DFT results

crystal  symmetry  system  functional  remark  result
Ce2O3  P-3m1  (0001) surface, 11.9 Å film  revPBE  -  D(E) averaged from about 0.2 eV below to about 0.2 eV above E_F 2.040 states/eV per atom; spin polarization P close to the Fermi level 98.43 %; maximum spin magnetic moment on a single atom 0.854 Bohr magnetons
TaNb5N6  P-62m  (10-10) surface, 8.9 Å film  r2SCAN  -  D(E) averaged from about 0.2 eV below to about 0.2 eV above E_F 0.536 states/eV per atom
Ti3N2  R-3c  -  r2SCAN  -  D(E) averaged from about 0.2 eV below to about 0.2 eV above E_F 0.405 states/eV per atom
W2Mo5  C2/m  (100) surface, 9.4 Å film  PBEsol  -  D(E) averaged from about 0.2 eV below to about 0.2 eV above E_F 0.929 states/eV per atom
PbCdTe2  Pmn21  (100) surface, 6.8 Å film  LDA  doubtful  D(E) averaged from about 0.2 eV below to about 0.2 eV above E_F 0.252 states/eV per atom
palladosilicide (Pd2Si)  -  (10-10) surface, 22.4 Å film  PBEsol  -  D(E) averaged from about 0.2 eV below to about 0.2 eV above E_F 0.215 states/eV per atom
Fe3Si  Fm-3m  (110) surface, 3.9 Å film  PBEsol  -  D(E) averaged from about 0.2 eV below to about 0.2 eV above E_F 1.115 states/eV per atom; spin polarization P close to the Fermi level -41.65 %; maximum spin magnetic moment on a single atom 2.577 Bohr magnetons
Al4C2Si  R-3m  (11-20) surface, 8.9 Å film  r2SCAN  -  D(E) averaged from about 0.2 eV below to about 0.2 eV above E_F 0.053 states/eV per atom
TiNbCu2  P4mm  (110) surface, 4.4 Å film  PBEsol  -  D(E) averaged from about 0.2 eV below to about 0.2 eV above E_F 1.184 states/eV per atom
ordered W0.2Mo0.8C  Amm2  -  PBE  -  D(E) averaged from about 0.2 eV below to about 0.2 eV above E_F 0.199 states/eV per atom
L12 Ni3Mn  Pm-3m  (111) surface, 6.1 Å film  PBEsol  -  D(E) averaged from about 0.2 eV below to about 0.2 eV above E_F 1.331 states/eV per atom; spin polarization P close to the Fermi level -30.45 %; maximum spin magnetic moment on a single atom 3.510 Bohr magnetons
NiSi2  Fm-3m  (111) surface, 12.4 Å film  LDA (VWN)  -  D(E) averaged from about 0.2 eV below to about 0.2 eV above E_F 0.309 states/eV per atom
AuCuSn2  P-3m1  (11-20) surface, 8.6 Å film  PBE  -  D(E) averaged from about 0.2 eV below to about 0.2 eV above E_F 0.447 states/eV per atom
Te  Pm-3m  (001) surface, 16.0 Å film  r2SCAN  -  D(E) averaged from about 0.2 eV below to about 0.2 eV above E_F 0.590 states/eV per atom
W  -  (110) slab, about 11 Å thick, with Ta for the outermost W  PBE  -  D(E) averaged from about 0.2 eV below to about 0.2 eV above E_F 0.587 states/eV per atom
MoCrAl  I4mm  (110) surface, 8.8 Å film  PW91  doubtful  D(E) averaged from about 0.2 eV below to about 0.2 eV above E_F 0.786 states/eV per atom
ordered Hf0.5Zr0.5  P-6m2  -  PBE  -  D(E) averaged from about 0.2 eV below to about 0.2 eV above E_F 0.894 states/eV per atom; mean carrier speed at the Fermi energy 3.325 10⁵ m/s
PdPb2  I4/mcm  (101) surface, 6.8 Å film  r2SCAN  -  D(E) averaged from about 0.2 eV below to about 0.2 eV above E_F 0.748 states/eV per atom
Ta2NbSi6  C222  (001) surface, 13.2 Å film  PBEsol  -  D(E) averaged from about 0.2 eV below to about 0.2 eV above E_F 0.668 states/eV per atom
Ti3CN2  I4/mmm  (001) surface, 6.4 Å film  PBEsol  -  D(E) averaged from about 0.2 eV below to about 0.2 eV above E_F 0.330 states/eV per atom
FeI2  P-3m1  two-dimensional structure, 4 layers  rev-vdW-DF2  -  D(E) averaged from about 0.2 eV below to about 0.2 eV above E_F 1.106 states/eV per atom; spin polarization P close to the Fermi level -96.59 %; maximum spin magnetic moment on a single atom 3.361 Bohr magnetons
L10 NiCu  P4/mmm  (110) surface, 10.5 Å film  LDA  doubtful  D(E) averaged from about 0.2 eV below to about 0.2 eV above E_F 1.378 states/eV per atom
CdI2-type PdTe2  -  -  WC  -  D(E) averaged from about 0.2 eV below to about 0.2 eV above E_F 0.499 states/eV per atom
Ca2Au2Pb  P4/mbm  (100) surface, 7.8 Å film  PBE+D3  doubtful  D(E) averaged from about 0.2 eV below to about 0.2 eV above E_F 0.557 states/eV per atom
Ti2Te2P  R-3m  two-dimensional structure, 2 layers  PBE+D3(BJ)  -  D(E) averaged from about 0.2 eV below to about 0.2 eV above E_F 0.484 states/eV per atom
WGe2  I4/mmm  -  r2SCAN  -  D(E) averaged from about 0.2 eV below to about 0.2 eV above E_F 0.208 states/eV per atom; mean carrier speed at the Fermi energy 4.724 10⁵ m/s
Ti  Fm-3m  (001) surface, 18.3 Å film  r2SCAN  -  D(E) averaged from about 0.2 eV below to about 0.2 eV above E_F 1.799 states/eV per atom
HfPtSi2  Pmn21  (100) surface, 4.1 Å film  PBEsol  -  D(E) averaged from about 0.2 eV below to about 0.2 eV above E_F 0.436 states/eV per atom
CoFe  -  (110) film, about 10 Å thick, with Hf for the outermost Fe  r2SCAN  -  D(E) averaged from about 0.2 eV below to about 0.2 eV above E_F 0.375 states/eV per atom; spin polarization P close to the Fermi level 6.95 %; maximum spin magnetic moment on a single atom 3.102 Bohr magnetons
Hf2Zr2CN3  R3m  -  PBE  -  D(E) averaged from about 0.2 eV below to about 0.2 eV above E_F 0.283 states/eV per atom
TaNbC2  P-6m2  (11-20) surface, 3.7 Å film  LDA  -  D(E) averaged from about 0.2 eV below to about 0.2 eV above E_F 0.343 states/eV per atom
ordered Cs0.5Rb0.5  Pm-3m  (110) surface, 20.3 Å film  PBE  doubtful  D(E) averaged from about 0.2 eV below to about 0.2 eV above E_F 1.015 states/eV per atom